Computed values

## Sn<sub>4</sub>NiPd [P4/mmm], under 2 GPa
r²SCAN results
relative volume change: -2.102 %

## SnZn<sub>2</sub>SiAs<sub>4</sub> [I-42m], under 0.5 GPa
HSE06 results
relative volume change: -0.711 %

## Ce4Mn4SiGe3 [I4mm], at 15 GPa
r²SCAN results
relative volume change: -11.81 %

## ZrO<sub>2</sub> [P4<sub>2</sub>/nmc], under 5 GPa
r²SCAN results
relative volume change: -2.514 %

## CuPdLa<sub>2</sub>Ge<sub>2</sub> [P-6m2], under 6 GPa
r²SCAN results
relative volume change: -6.093 %

## NiAs-type AlP, under 8 GPa
r²SCAN results
relative volume change: -6.002 %

## Cd<sub>2</sub>AsI [I-42d], under 1 GPa
HSE06 results
relative volume change: -3.039 %

## NO<sub>2</sub> [P-1], under 2 GPa
HSE06+D3 results
remark: doubtful: two programs disagree under rVV10
relative volume change: -12.75 %